Q: What does HSEsol give for PbSnSbF [Amm2, no. 38]?
A: The calculated band gap is 0.00 eV.

Task: estimate the GGA-PBEsol result for epsilon-Ag3Sn (+1.6% biaxial strain in (001), no Poisson relaxation).
Answer: calculated band gap 0.00 eV
Experimentally, unstrained Ag3Sn (Pmmn) has a band gap of 0 eV (a metal, no gap).

Task: estimate the GGA-PBE result for ScGaAl2N4 [P-42m, no. 111].
Answer: calculated band gap 3.04 eV

Q: What does GGA-PBEsol give for Sc2Pt8GaSb [R3m, no. 160] (lattice fixed to that of Lu2Pt8GaSb)?
A: The calculated band gap is 0.00 eV.

Task: estimate the GGA-PBE result for C40 VSi2 [P6222] (+3% biaxial strain in the (0001) plane, other dimensions held).
Answer: calculated band gap 0.00 eV
Experimentally, unstrained VSi2 (P6222) has a band gap of 0 eV (a metal, no gap).

Task: estimate the GGA-PBE result for wurtzite BeTe [P6_3mc, no. 186].
Answer: calculated band gap 2.12 eV
Measurements on BeTe (F-43m) find a band gap of 2.8 eV (indirect).

Task: estimate the WC result for sphalerite ZnTe.
Answer: calculated band gap 0.95 eV
As measured, it has a band gap of 2.28 eV (zincblende, 300 K).

Q: What does PBEsol+D3(BJ) give for Cs2ClBr [P4/mmm, no. 123] (+3% biaxial strain in (001), no Poisson relaxation)?
A: The calculated band gap is 4.58 eV.